adsorbate-free Si(001)-(2×1), reaction SiH2Cl2(g) → SiHCl2* + H* (dissociative adsorption) at neighbouring atoms of two dimers in one row (bare Si and bare Si), A = 2.36 nm² per surface cell / HSE06-D3(BJ)//r2SCAN+rVV10 (remark: not checked against measurements) / adsorption energy before reaction (negative if bound) -0.58 eV